Computed values

| Formula | Space group | Functional | Result |
|---|---|---|---|
| hexagonal Au6CaZn4 | No. 187 | DFT-r2SCAN | N(E_F) including spin-orbit coupling 0.37 per eV per atom |
| rhombohedral Fe8TaTi3 | No. 160 | DFT-r2SCAN | Bader partial charge averaged over Ti sites 1.31 e; Bader partial charge averaged over Ta sites 0.75 e; Bader partial charge averaged over Fe sites -0.58 e |
| orthorhombic O14P5Sb | No. 62 | r2SCAN shifted to the HSE06 gap | direct optical absorption onset E_onset at 1 μm⁻¹ 6.43 eV; computed offset of the absorption onset above the band gap 0.10 eV; direct optical absorption onset E_onset at 10 μm⁻¹ 6.43 eV; direct-transition absorption coefficient α(589 nm) 0.00 per μm; η_max of an ideal 0.5 μm thick solar cell (direct transitions only) 0.0 % |
| orthorhombic Ba3F9Fe | No. 62 | DFT-HSE06 | computed minimum direct band gap 5.44 eV |
| monoclinic Cl5PuV | No. 11 | r2SCAN+U+rVV10 | average Bader volume per Pu atom 19.3 Å³; average Bader volume per V atom 11.6 Å³; average Bader volume per Cl atom 28.7 Å³ |
| tetragonal HfO4V | No. 109 | r2SCAN+U | enthalpy of formation -3.10 eV per atom |
| triclinic C14H12Co3N2O12 | No. 2 | r2SCAN+rVV10 | average Bader volume per N atom 13.1 Å³; average Bader volume per H atom 4.0 Å³; average Bader volume per Co atom 9.2 Å³; average Bader volume per C atom 8.1 Å³; average Bader volume per O atom 14.7 Å³ |
| cubic silver(I) selenide | No. 225 | DFT-r2SCAN | Fermi-level density of states 0.019 per eV per atom |